DFT results

1. ZnHgI4 (P-4m2), +1.2% biaxial strain in the (001) plane: PET-OMat-S+D3(BJ) (machine-learned potential) E<sub>strain</sub> 0.847 meV per atom, average in-plane stress (σ<sub>xx</sub> + σ<sub>yy</sub>)/2 (tensile > 0) 0.289 GPa
2. trigonal MgZnO<sub>2</sub> (No. 156), -1.5% uniaxial strain along [1-100]: PET-OMAD-S (machine-learned potential) E<sub>strain</sub> 0.949 meV per atom, σ (uniaxial, tension positive) -1.681 GPa
3. Hf2ZrSiO8 (I-4m2), +1.5% biaxial strain in the (001) plane: PET-OMat-S (machine-learned potential) E<sub>strain</sub> 5.530 meV per atom, average in-plane stress (σ<sub>xx</sub> + σ<sub>yy</sub>)/2 (tensile > 0) 4.759 GPa
4. Cu₂CeSiGe (I4mm), (100) biaxial strain, ε = -1.6%: PET-OMat-S (machine-learned potential) E<sub>strain</sub> 5.888 meV per atom, average in-plane stress (σ<sub>xx</sub> + σ<sub>yy</sub>)/2 (tensile > 0) -3.572 GPa
5. orthorhombic germanium(IV) oxide (GeO<sub>2</sub>) (No. 56), +4.5% biaxial strain in the (001) plane, other dimensions held: PET-OMAD-S+D3(BJ) (machine-learned potential) E<sub>strain</sub> 36.18 meV per atom, average in-plane stress (σ<sub>xx</sub> + σ<sub>yy</sub>)/2 (tensile > 0) 7.825 GPa
6. 3C-carborundum, +4.5% biaxial strain in the (001) plane: GFN1-xTB (tight binding) E<sub>strain</sub> 46.86 meV per atom, average in-plane stress (σ<sub>xx</sub> + σ<sub>yy</sub>)/2 (tensile > 0) 14.26 GPa
7. orthorhombic KLaTi<sub>2</sub>O<sub>6</sub> (No. 38), -0.5% biaxial strain in the (001) plane: DFT (PBEsol) E<sub>strain</sub> 0.730 meV per atom, average in-plane stress (σ<sub>xx</sub> + σ<sub>yy</sub>)/2 (tensile > 0) -1.976 GPa
8. tetragonal Li<sub>4</sub>SrN<sub>2</sub> (No. 141), -0.5% biaxial strain in the (001) plane: PET-MAD-S 1.6+D3(BJ) (machine-learned potential) E<sub>strain</sub> 0.273 meV per atom, average in-plane stress (σ<sub>xx</sub> + σ<sub>yy</sub>)/2 (tensile > 0) -0.670 GPa
9. trigonal zirconium disulphide (ZrS<sub>2</sub>) (No. 164), -2.25% biaxial strain in the (0001) plane: DFT (r2SCAN) (remark: doubtful: it includes the strain energy of another functional's geometry) E<sub>strain</sub> 31.74 meV per atom
10. trigonal GaAlP<sub>2</sub> (No. 156), +1.5% uniaxial strain along [0001]: DFT (LDA) E<sub>strain</sub> 2.299 meV per atom, σ (uniaxial, tension positive) 2.549 GPa
11. monoclinic BiSbSTe<sub>2</sub> (No. 8), +0.8% biaxial strain in the (100) plane: PET-OMat-S+D3(BJ) (machine-learned potential) E<sub>strain</sub> 0.665 meV per atom, average in-plane stress (σ<sub>xx</sub> + σ<sub>yy</sub>)/2 (tensile > 0) 0.448 GPa
12. trigonal MgZn<sub>3</sub>O<sub>4</sub> (No. 156), -2.4% biaxial strain in the (11-20) plane: MACE-MPA-0 (machine-learned potential) E<sub>strain</sub> 7.456 meV per atom, average in-plane stress (σ<sub>xx</sub> + σ<sub>yy</sub>)/2 (tensile > 0) -3.878 GPa
13. Pb2GaSbO6 (P4/mmm), +1% biaxial strain in the (100) plane: DFT (PBE) E<sub>strain</sub> 1.930 meV per atom, average in-plane stress (σ<sub>xx</sub> + σ<sub>yy</sub>)/2 (tensile > 0) 2.588 GPa
14. Co4GeSi3 (R3), +2.25% shear strain between [0001] and [11-20]: GFN1-xTB (tight binding) E<sub>strain</sub> 1.536 meV per atom, shear stress 1.883 GPa
15. hexagonal SnSiGe<sub>2</sub> (No. 186), +1.6% biaxial strain in the (0001) plane: GFN1-xTB (tight binding) E<sub>strain</sub> 4.522 meV per atom, average in-plane stress (σ<sub>xx</sub> + σ<sub>yy</sub>)/2 (tensile > 0) 1.731 GPa
16. tetragonal Tl<sub>5</sub>Te<sub>3</sub> (No. 140), -1% biaxial strain in the (100) plane: PET-OMat-S (machine-learned potential) E<sub>strain</sub> 0.855 meV per atom, average in-plane stress (σ<sub>xx</sub> + σ<sub>yy</sub>)/2 (tensile > 0) -0.435 GPa